DFT results

1. intermetallic NbIrCo (P6_3/mmc, hexagonal), at 12 GPa: PET-OMAD-S (machine-learned potential) (remark: without LO-TO splitting) highest-frequency Γ mode without LO–TO splitting 276 cm⁻¹
2. Cd2SnGeP4 (I-4, tetragonal), +3.6% biaxial strain in the (100) plane: MACE-MPA-0+D3(BJ) (machine-learned potential) (remark: without LO-TO splitting) highest-frequency Γ mode without LO–TO splitting 324 cm⁻¹
3. TiS3 (Cmcm), -1.5% biaxial strain in the (010) plane: DFT (LDA) (remark: without LO-TO splitting) highest-frequency Γ mode without LO–TO splitting 537 cm⁻¹ [experiment: unstrained TiS3 (P21/m): highest zone-centre phonon 559 cm⁻¹ (298 K, Ag mode, Raman)]
4. tin lead silicide Sn2PbSi (P-6m2, hexagonal): DFT (PBEsol) (remark: without LO-TO splitting) highest-frequency Γ mode without LO–TO splitting 404 cm⁻¹
5. magnesium zinc tin arsenide MgZnSn2As4 (I-4, tetragonal), +2% biaxial strain in the (100) plane: DFT (PBEsol) (remark: without LO-TO splitting) highest-frequency Γ mode without LO–TO splitting 296 cm⁻¹
6. AgLiCdSiS4 (I-4): MACE-MPA-0 (machine-learned potential) (remark: without LO-TO splitting) highest-frequency Γ mode without LO–TO splitting 471 cm⁻¹
7. intermetallic Ba2AuAl2 (R-3m, rhombohedral): MACE-MPA-0 (machine-learned potential) (remark: without LO-TO splitting) highest-frequency Γ mode without LO–TO splitting 253 cm⁻¹
8. CaPtCu4 (P-6m2): PET-OMAD-S (machine-learned potential) (remark: without LO-TO splitting) highest-frequency Γ mode without LO–TO splitting 262 cm⁻¹